Q: What does hybrid DFT (HSE06) give for rhombohedral AuPt$_{2}$Sr$_{4}$ (space group R$\bar{3}$m, No. 166)?
A: The density of electronic states g(E) within roughly 0.2 eV on either side of the Fermi level is 0.443 states/eV per atom.

Q: What does hybrid DFT (HSE06) give for tetragonal AlAu$_{2}$Ti$_{5}$ (space group I4/mmm, No. 139) (remark: doubtful: it includes the strain energy of another functional's geometry)?
A: The heat of formation is -0.33 eV per atom.

Task: estimate the DFT (r2SCAN) result for rhombohedral CoIr$_{4}$ (space group R$\bar{3}$m, No. 166).
Answer: magnetization M 0.42 Bohr magnetons per atom

Q: What does DFT-PBEsol give for triclinic BaBiIrO$_{6}$Sr (space group P1, No. 1)?
A: The density of electronic states g(E) within roughly 0.4 eV on either side of the Fermi level is 0.478 states/eV per atom, the electron spin polarization in an energy window around E$_{F}$ is -31.03 %, the shear modulus (VRH average) is 38.29 GPa, the modulus of elasticity (Hill average) is 104.5 GPa, the highest zone-center phonon frequency of the computed cell is 648.1 cm⁻¹ and the maximum spin magnetic moment on a single atom is 0.739 μ_B.

Task: estimate the hybrid DFT (HSE06) result for a (010)-oriented surface of orthorhombic PtSbSe (space group Pmn2$_{1}$, No. 31) (20.7 Å thick film).
Answer: work function 4.35 eV

Task: estimate the DFT (LDA) result for a (010)-oriented surface of monoclinic BiSe$_{3}$Sn (space group P2$_{1}$/m, No. 11) (6.0 Å thick film).
Answer: computed electronic band gap 0.00 eV

Task: estimate the DFT-PBEsol result for a (100)-oriented surface of tetragonal AlBCu$_{2}$Se$_{4}$ (space group I$\bar{4}$, No. 82) (10.8 Å thick film).
Answer: ionisation energy 5.49 eV

Task: estimate the DFT (r2SCAN) result for a neutral Sr vacancy in SrMnP (space group P4/nmm) (24-atom cell).
Answer: density of electronic states g(E) within roughly 0.4 eV on either side of the Fermi level 0.523 states/eV per atom, electron spin polarization in an energy window around E$_{F}$ -25.58 %, total spin moment per cell 14.9 μ_B and maximum spin magnetic moment on a single atom 2.037 μ_B

Task: estimate the hybrid DFT (HSE06) result for V$_{Sc}^{0}$ in rhombohedral O$_{2}$ScY (space group R$\bar{3}$m, No. 166) (supercell of 28 atoms) (remark: doubtful).
Answer: total spin moment per cell 0.000 μ_B and maximum spin magnetic moment on a single atom 0.010 μ_B

Q: What does PET-MAD-S 1.6 (machine-learned potential) give for orthorhombic Ag$_{5}$Cu (space group Amm2, No. 38)?
A: The cell volume per atom is 16.5 Å³/atom.

Task: estimate the DFT (r2SCAN) result for a (100)-oriented surface of tetragonal Pt$_{8}$Ti (space group I4/mmm, No. 139) (4.1 Å thick film).
Answer: work function 5.34 eV

Q: What does r²SCAN+D3(BJ) give for Nb$_{W}$ in monoclinic GaO$_{5}$SrW (space group C2/c, No. 15) (site fraction 1/4)?
A: The density of electronic states g(E) within roughly 0.4 eV on either side of the Fermi level is 0.277 states/eV per atom.

Task: estimate the hybrid DFT (HSE06) result for orthorhombic IrMo$_{2}$Pt$_{5}$ (space group Amm2, No. 38).
Answer: computed electronic band gap 0.00 eV

Q: What does hybrid DFT (HSE06) give for orthorhombic Al$_{4}$La$_{2}$Si$_{3}$Sn (space group Amm2, No. 38)?
A: The bulk modulus is 74 GPa.

Task: estimate the DFT-PBEsol result for Pb8Sn2S5Se5 (space group P-1).
Answer: lattice parameter along the a axis 4.222 Å, unit-cell parameter b 7.304 Å and unit-cell edge length c 17.41 Å

Q: What does r²SCAN+SOC give for a (100)-oriented surface of orthorhombic Ba$_{3}$CaSr$_{2}$ (space group Cmmm, No. 65) (13.3 Å thick film) (remark: doubtful)?
A: The density of electronic states g(E) within roughly 0.2 eV on either side of the Fermi level is 1.288 states/eV per atom.